Computed values

Formula & Space group & Method & Density of states within about 0.2 eV of the Fermi level [states/eV per atom] & Shear modulus (Hill average) [GPa] & Young's modulus (Hill average) [GPa] & Elastic constant C11 [GPa] & Elastic constant C12 [GPa] & Elastic constant C13 [GPa] \\
\hline
Ta-Ir-Ni compound TaIrNi & P6$_{3}$/mmc, no. 194 & PBEsol & 0.267 & 109.3 & 291.6 & 468.9 & 278.5 & 139.1 \\